First-principles data

formula, space group, system, method, remark, result, measured
GaRhO3, P63/mmc, -, HSE06, -, calculated least direct gap 3.50 eV; calculated band gap with spin-orbit coupling 3.45 eV, -
Ta5Zn, Cmmm, -, r2SCAN, -, volume 17.5 Å³/atom, -
(2 1 1) bismuth trioxide surface, "Fd-3m, no. 227", -, r2SCAN+rVV10, -, surface energy 0.36 J/m2, -
(1 1 2) CoNi3 surface, "I4/mmm, no. 139", -, RPBE, -, adsorption energy of O by RPBE 0.22 eV, -
stannite Cu2HgGeS4, -, point defect H_i, a hydrogen-like model (on r2SCAN's band mass), a hydrogen-like estimate, "defect's donor level, below the conduction-band bottom 0.01 eV; defect's deepest level, from the nearer band edge 0.01 eV", -
Ca4TiN4, P-1, -, r2SCAN, -, bulk modulus 97 GPa, -
CuAmO2, "R-3m, no. 166", -, r2SCAN, -, volume 16.8 Å³/atom, -
rock-salt ZnO, Fm-3m, -, HSE06, -, calculated least direct gap 3.92 eV; density 6.92 g/cm³; energy above competing phases 132 meV/atom, density 6.91 g/cm³ (rock salt); ZnO (P63mc): band gap 3.2 eV (300 K)
Zr19N20, "R3m, no. 160", -, r2SCAN, -, energy of formation -1.92 eV/atom, -
K3NdV2O8, "P21/m, no. 11", -, r2SCAN, 4f moments left out, net moment 0.00 μB/atom, -
(2-1-12) Hf6Ti3C2N6 surface, "P-31m, no. 162", -, r2SCAN, -, work function 2.86 eV, -
(11-22) niobium monophosphide surface, "P-6m2, no. 187", -, r2SCAN, -, surface energy 2.33 J/m2, -
ScTi3Ni3Pt9, "P4/mmm, no. 123", -, r2SCAN, -, energy of formation -0.91 eV/atom, -
NaMgSbO4, Pbcn, -, HSE06, -, calculated least direct gap 4.53 eV; calculated band gap with spin-orbit coupling 4.53 eV, -
TlHo3(AsO4)4, P-4m2, -, r2SCAN+rVV10, -, bulk modulus 147 GPa, -
cupric nitrate, "P-3, no. 147", -, r2SCAN+U+rVV10, the magnetic order is undecided, largest atomic moment 0.69 μB; magnetisation 0.08 T; lead of parallel spins over the best other order 0.0 meV per magnetic atom, -